S substituting for one Si atom at a depth of 4.6 Å in Si-terminated NiSi2(111) / rev-vdW-DF2 (remark: this method missed its lab check on pure metals) / substitution energy (S taken from gaseous H2S minus H2, Si returned to solid Si) 1.05 eV
H-terminated Si(110) (except at the reaction site), reaction SiH2CH3* + H* → SiH2* + CH4(g) (elimination from an adsorbed fragment; the group's CH3 leaves with the other site's H) at two bonded surface atoms (Si-SiH2CH3 and Si-H), 1.25 nm² surface cell / transition-state theory on r²SCAN+rVV10 (remark: not checked against measurements) / log10 of the rate constant of crossing the barrier in s⁻¹ (400 °C) -7.5 / log10 of the rate constant of crossing the barrier in s⁻¹ (600 °C) -2.6 / log10 of the rate constant of crossing the barrier in s⁻¹ (800 °C) 0.4 / log10 of the rate constant of crossing the barrier in s⁻¹ (1000 °C) 2.5
m-HfO2(001) with 7.6 bridging OH nm⁻², after Cl substitution of 1.9 OH nm⁻², surface unit cell of 1.05 nm² / r²SCAN+rVV10 / number of broken back bonds in the cell 0.0
surface reaction Al(CH3)Cl2_ads → Al(CH3)Cl_ads + Cl_ads on single-crystal Co(0001) / harmonic transition-state theory on optB88-vdW//rev-vdW-DF2 (remark: the same calculation in rev-vdW-DF2 missed its lab check on barriers; an earlier saddle may be higher; a reactant or product has no intact minimum; further bonds break past the saddle) / log10 of the backward rate constant in s⁻¹ (300 °C, per site at unit coverages) 11.8
NH2/NH-terminated β-Si3N4(0001) with 6.0 NH2 nm⁻² and 6.0 NH nm⁻², C atom (in C3H9AlNO; bonded to H, O and 2 C) of the adsorbed product of the step N-AlMe(OiPr)* + NH3 → N-Al(NH2)(OiPr)* + CH4 (earlier: AlMe2(OiPr) monomer binds at N-H and loses Me as CH4), coverage = 0.67/nm2 / PBEsol ΔSCF on r²SCAN+rVV10 geometries (remark: its lab check passed, but had no case like this; the product may have lower forms) / core-level C 1s binding energy (from the vacuum level of the adsorbate-free surface, calibrated to one measured line) 290.42 eV
amorphous WO3 with 4.1 OH/nm² (model of the native oxide on W), reaction O-H* + HfCp2Me2 → O-Hf(C5H5)2Me* + CH4 (HfCp2Me2 = bis(cyclopentadienyl)dimethylhafnium), 1.46 nm² surface unit cell, gas-phase pressure of 10 Pa / transition-state theory on ωB97M-V//r²SCAN+rVV10 (remark: not checked against measurements; one patch of a glass that a learned potential made) / Arrhenius activation energy of desorption of the gaseous product (250 °C) 0.15 eV / log10 of the rate constant of desorption of the gaseous product in s⁻¹ (250 °C) 11.3
surface reaction Ti(HI)NI2_ads → TiNI2_ads + HI_ads at the N/Ti-terminated (100) surface of TiN / harmonic transition-state theory on optB88-vdW//rev-vdW-DF2 (remark: the same calculation in rev-vdW-DF2 missed its lab check on barriers) / log10 of the backward rate constant in s⁻¹ (300 °C, per site at unit coverages) 11.1
InGaZnO4 in the amorphous phase, O atom (bonded to 1 In, 1 Ga and 1 Zn; to 1 In, 1 Ga and 2 Zn without the defect; 2.60 Å from the defect) at an O vacancy holding one H (charge +1; as H on metal; the missing O was bonded to 1 In, 1 Ga and 1 Zn; nearest metals Zn at 1.9 Å, Ga at 2.0 Å, In at 2.2 Å, Ga at 2.6 Å and Ga at 2.9 Å) / HSE06 on r²SCAN geometries (remark: such values missed their lab check; a learned potential made the glass) / quadrupole coupling C_Q of ¹⁷O 4.24 MHz
4H-silicon carbide, Cl_i / r2SCAN / Bader charge of the Cl atom (defect charge +1) -0.60 e / Bader charge of the Cl atom (defect charge 0) -0.65 e / Bader charge of the Cl atom (defect charge -1) -0.62 e
H_i in a-In-Ga-Zn-O (In:Ga:Zn = 2:1:3), model 4 (162 atoms/cell) / HISS (remark: a learned potential made the glass; not checked against measurements; the trap may ionise in a larger cell) / transition level below conduction band (+1/-1, between each charge's most stable site) -0.54 eV
single Ru adatom on a single pseudomorphic layer of Cu on Rh(111) / PBEsol (remark: the same calculation in r2SCAN+rVV10 missed its lab check on metal adatoms; functionals disagree on its spin; the added element's arrangement is assumed; one such structure, met by chance) / adsorption energy from the free atom, once it has entered or rearranged the surface -6.027 eV
gas-phase reaction Li(EtCp) → Li + EtCp / ωB97M-V//PBE0-D3(BJ) (remark: not checked against measurements) / bond dissociation enthalpy at 298 K 348.8 kJ/mol / Gibbs energy of reaction at 298 K and 1 bar 308 kJ/mol / Gibbs energy of reaction at 500 K and 1 bar 280 kJ/mol / Gibbs energy of reaction at 700 K and 1 bar 252 kJ/mol
gas-phase DEA reaction P(O)H2 + e⁻ → PH2⁻ + O / PBE0-D3(BJ)//ωB97X-D3(BJ) (remark: not checked against measurements) / thermochemical threshold energy at 0 K 3.45 eV
reaction MoO2HCl(g) + e⁻ → MoO2Cl(g) + H⁻(g) / r²SCAN-D4//ωB97X-D3(BJ) (remark: not checked against measurements) / thermochemical threshold energy at 0 K 2.29 eV
Cu (copper) in Fm-3m, O bound to a monovacancy, O coordinated by 4 Cu, vacancy formation energy included, O referenced to gas-phase O2 / PBEsol on rescaled r²SCAN geometries (remark: not checked against measurements) / solution energy (without zero-point energy) 0.50 eV / solution energy (with zero-point energy from r2SCAN) 0.50 eV
bare W(110), reaction toluidine → C7H8N* + H* (by N-H scission; toluidine = p-toluidine), 1.13 nm² cell / optB88-vdW//r²SCAN+rVV10 (remark: r2SCAN+rVV10 missed its lab check on barriers) / activation barrier (from the adsorbed state) 0.88 eV / transition-state energy (relative to the separated reactants) -2.12 eV